Computed values

| Crystal | Symmetry | System | Functional | Remark | Result |
|---|---|---|---|---|---|
| La2ScFeO6 | P-6m2 | (11-20) surface, 5.7 Å film | PBE | not the ground state | N(E) within ~0.2 eV of E_F 0.211 states/eV per atom; electron spin polarization in an energy window around E_F -99.35 %; highest spin moment of any atom 3.212 μB |
| PtTiSe2Te2 | P3m1 | - | PBE | - | N(E) within ~0.2 eV of E_F 0.365 states/eV per atom |
| Ni2GeSi | Pmc21 | (010) slab, film 11.2 angstroms in thickness | PBEsol | - | N(E) within ~0.2 eV of E_F 0.502 states/eV per atom |
| Pd2SrGe2 | I4/mmm | - | r2SCAN | - | N(E) within ~0.2 eV of E_F 0.525 states/eV per atom |
| MoTiC | P3m1 | (11-20) slab, film 6.0 angstroms in thickness | LDA | - | N(E) within ~0.2 eV of E_F 0.898 states/eV per atom |
| BiIn | P4/nmm | (001) slab, film 4.9 angstroms in thickness | PBEsol | doubtful | N(E) within ~0.2 eV of E_F 0.319 states/eV per atom |
| V3B4 | Immm | (100) slab, film 4.4 angstroms in thickness | LDA | - | N(E) within ~0.2 eV of E_F 0.578 states/eV per atom |
| Al2V3TiC2 | P3m1 | - | PBEsol | - | N(E) within ~0.2 eV of E_F 0.485 states/eV per atom; G_VRH 134.1 GPa; E_VRH 320.1 GPa; C11 345.6 GPa; C12 81.49 GPa; C13 96.41 GPa |